Simulation summary

Calculations on the O 1s core level of delafossite silver indium oxide [R-3m] (reference: IrO2, in space group 136) with r2SCAN yield an E_B measured from E_VBM of 528.89 eV, a core-electron binding energy shift (ΔCEBE) of -1.11 eV, a ΔBE (initial-state contribution) of -2.15 eV and a final-state part of the XPS binding energy shift of 1.04 eV.

With r2SCAN, we obtain for the Si 2p core level of beta-NaFeO2-type magnesium silicon nitride (reference: silicon, in space group 227) an E_B measured from E_VBM of 99.27 eV, a core-electron binding energy shift (ΔCEBE) of 0.48 eV, a ΔBE (initial-state contribution) of -1.04 eV and a final-state part of the XPS binding energy shift of 1.52 eV.

Calculations on the O 1s core level of β-TaON [P21/c] (reference: IrO2, in space group 136) with r2SCAN yield an E_B measured from E_VBM of 528.65 eV, a core-electron binding energy shift (ΔCEBE) of -1.35 eV, a ΔBE (initial-state contribution) of -2.47 eV and a final-state part of the XPS binding energy shift of 1.11 eV.

With HSE06, we obtain for the V 2p3/2 core level of orthorhombic magnesium orthovanadate (Mg3V2O8) [Cmce] an E_B measured from E_VBM of 514.23 eV.